gas-phase dissociative electron attachment e⁻ + BCl2(NHtBu) → BCl2 + NHtBu⁻; CCSD(T)//ωB97X-D3(BJ) (remark: not checked against measurements); thermochemical onset at 0 K: 4.76 eV
gas-phase ion-pair formation e⁻ + Ni(NMe2)2 → Ni(NMe2)⁻ + NMe2⁺ (rearranged) + e⁻; CCSD(T)//ωB97X-D3(BJ) (remark: not checked against measurements; a ground state's spin is unsure); thermochemical onset at 0 K: 7.93 eV
the gas-phase dissociative ionization e⁻ + BMe2(tBu) → BMe2⁺ + tBu + 2 e⁻; r2SCAN-D4//ωB97X-D3(BJ) (remark: not checked against measurements); thermochemical onset at 0 K: 9.64 eV
the gas-phase dissociative electron attachment e⁻ + SeMePh → SePh + CH3⁻; PBE0-D3(BJ)//ωB97X-D3(BJ) (remark: not checked against measurements); thermochemical onset at 0 K: 2.54 eV
gas-phase dissociative ionization e⁻ + AsH2(NMe2) → AsH2 + NMe2⁺ (rearranged) + 2 e⁻; CCSD(T)//ωB97X-D3(BJ) (remark: not checked against measurements); thermochemical onset at 0 K: 8.04 eV
gas-phase dissociative ionization e⁻ + La(NH2)(NMe2)2 → La(NH2)(NMe2)⁺ + NMe2 + 2 e⁻; CCSD(T)//ωB97X-D3(BJ) (remark: not checked against measurements); thermochemical onset at 0 K: 8.21 eV
gas-phase dissociative ionization e⁻ + TeMe(NHtBu) → TeMe + NHtBu⁺ (rearranged) + 2 e⁻; B2GP-PLYP-D3(BJ)//ωB97X-D3(BJ) (remark: not checked against measurements); thermochemical onset at 0 K: 6.95 eV
gas-phase dissociative electron attachment e⁻ + CoCl2(NHMe2) → CoCl2⁻ + HNMe2; CCSD(T)//ωB97X-D3(BJ) (remark: not checked against measurements); thermochemical onset at 0 K: -1.02 eV
the gas-phase dissociative ionization e⁻ + MgH(NEt2) → Mg(NEt2)⁺ (rearranged) + H + 2 e⁻; B2GP-PLYP-D3(BJ)//ωB97X-D3(BJ) (remark: not checked against measurements); thermochemical onset at 0 K: 9.49 eV
gas-phase ion-pair formation e⁻ + ScCp2(SiH3) → ScCp(SiH3)⁺ + Cp⁻ + e⁻; ωB97M-V//ωB97X-D3(BJ) (remark: not checked against measurements); thermochemical onset at 0 K: 8.70 eV
gas-phase dissociative electron attachment e⁻ + SnCl3(hfac) → SnCl3⁻ + hfac, hfac: hexafluoroacetylacetonato; PBE0-D3(BJ)//ωB97X-D3(BJ) (remark: not checked against measurements); thermochemical onset at 0 K: -1.07 eV
gas-phase dissociative electron attachment e⁻ + Pt(CO)3(NMe3) → Pt(CO)3⁻ + NMe3; B2GP-PLYP-D3(BJ)//ωB97X-D3(BJ) (remark: not checked against measurements); thermochemical onset at 0 K: -0.77 eV
gas-phase dissociative ionization e⁻ + Ti(SiMe3)(OMe)3 → Ti(OMe)3 + SiMe3⁺ + 2 e⁻; r2SCAN-D4//ωB97X-D3(BJ) (remark: not checked against measurements); thermochemical onset at 0 K: 8.30 eV
dissociative ionization of gaseous ZrCl$_{4}$(OH$_{2}$) to ZrCl$_{4}$⁺ + H$_{2}$O + 2e⁻ by electron impact; CCSD(T)//ωB97X-D3(BJ) (remark: not checked against measurements); thermochemical onset at 0 K: 12.02 eV
process e⁻ + Y(OAc)3 → Y(OAc)2⁻ + OAc (DEA, gas phase); r2SCAN-D4//ωB97X-D3(BJ) (remark: not checked against measurements); thermochemical onset at 0 K: 5.44 eV
gas-phase ion-pair formation e⁻ + MnCp(CO)2(PF3) → MnCp(CO)2⁺ + PF3⁻ + e⁻; B2GP-PLYP-D3(BJ)//ωB97X-D3(BJ) (remark: not checked against measurements; the double hybrid and the other functionals disagree; a ground state's spin is unsure); thermochemical onset at 0 K: 10.66 eV